DFT-r2SCAN predicts that Ti20Ge9Sb3 (space group Pm) has an avg. Bader charge (Ti) of 1.08 e, an avg. Bader charge (Ge) of -1.83 e and an avg. Bader charge (Sb) of -1.72 e.
DFT-r2SCAN gives Y2Pt3InSi4 (space group P-4m2) an avg. Bader charge (Y) of 1.78 e, an avg. Bader charge (Pt) of -2.07 e, an avg. Bader charge (In) of 0.37 e and an avg. Bader charge (Si) of 0.57 e.